First-principles data

Crystal & Space group & Case & Functional & Remark & Result \\
\hline
gas-phase dissociation BCl3(PMe3)⁺ (in loosely held pieces) → BCl3 + PMe3⁺ & - & - & ωB97M-V//ωB97X-D3(BJ) & not checked against measurements & dissociation energy at 0 K 0.25 eV \\
α-cristobalite SiO2(101) with 4.9 single silanols per nm² & - & reaction O-WF5* + H2O2 → O-WF4(OOH)* + HF (co-reactant's ligand exchange; following O-H* + WF6 → O-WF5* + HF; the grafted W is bonded to one O of the surface), 1.63 nm² cell & transition-state theory on HSE06-D3(BJ)//r²SCAN+rVV10 & r2SCAN+rVV10 missed its lab check on barriers; a lower path may exist; the products lie above the transition state & common logarithm of the rate constant in s⁻¹ for the adsorbed reactant to cross the barrier at 300 °C 2.2; common logarithm of the rate constant in s⁻¹ for the adsorbed reactant to cross the barrier at 400 °C 3.4 \\
gaseous n-C4F9 & - & name: nonafluorobutyl radical & ωB97M-V//ωB97X-D3(BJ) & - & adiabatic ionization energy (AIE) 8.85 eV; electron affinity E(optimized neutral) − E(optimized anion) 2.15 eV \\
reaction Mo((CH3)3CN)2(N(CH3)2)2* → Mo((CH3)3CN)(N(CH3)2)2* + (CH3)3CN* on Mo(111) & - & - & harmonic transition-state theory on rev-vdW-DF2 & this method missed its lab check on barriers & log10(kf/s⁻¹) at 200 °C 10.9; log10(kf/s⁻¹) at 300 °C 11.2; log10(kf/s⁻¹) at 400 °C 11.5; log10 of the reverse reaction rate per site in s⁻¹ at unit coverages and 300 °C -5.7; log10 of the reactive sticking coefficient at 300 °C 0.0 \\
HfZrO4 & P-1 & P on O's site, an ordered alloy, on the 2i site with 1 Hf + 2 Zr + 1 O neighbours at a mean 2.20 Å & r²SCAN with HSE06 band edges & the host's gap may be too narrow; this method missed its lab check & E(3+/+) - E_VBM 2.88 eV; E_CBM - E(3+/+) 2.49 eV; E(+/−) - E_VBM 3.35 eV; E_CBM - E(+/−) 2.03 eV \\
wurtzite AlN with 33.3% Sc on the cation sublattice & - & (0001) film at 0% biaxial strain, one quasi-random Al32Sc16N48 cell, uniform polarization reversal through the layered hexagonal structure & DFT-PBEsol & - & c-axis spontaneous polarization, half the polarization change on switching 108.4 μC/cm2 \\
amorphous Ga2O3 & - & O atom (neighbours Ga at 1.88 Å (which has 5 O), Ga at 1.91 Å (5 O), Ga at 1.99 Å (5 O)), defect-free, quenched sample 1, 1 eV broadening, energy scale calibrated to ZnO's measured peak & r²SCAN with a full core hole & not checked against measurements; a learned potential made the glass & cross section at the 1st of 3 maxima in the O K-edge NEXAFS spectrum 1.05 Mb; O K-edge XANES peak height (absolute cross section, 2nd of 3 peaks) 0.77 Mb; O K-edge XAS peak height (absolute cross section, 3rd of 3 peaks) 1.04 Mb \\
gaseous ZnCp & - & name: (cyclopentadienyl)zinc & binary-encounter-Bethe (BEB) theory on Hartree-Fock orbitals with an ωB97M-V threshold & not checked against measurements & total electron-impact ionization cross section Q_ion(8 eV) 0.0311 Å²; total electron-impact ionization cross section Q_ion(10 eV) 0.886 Å²; total electron-impact ionization cross section Q_ion(12 eV) 1.95 Å²; total electron-impact ionization cross section Q_ion(15 eV) 3.30 Å²; total electron-impact ionization cross section Q_ion(20 eV) 5.95 Å²; total electron-impact ionization cross section Q_ion(30 eV) 9.83 Å² \\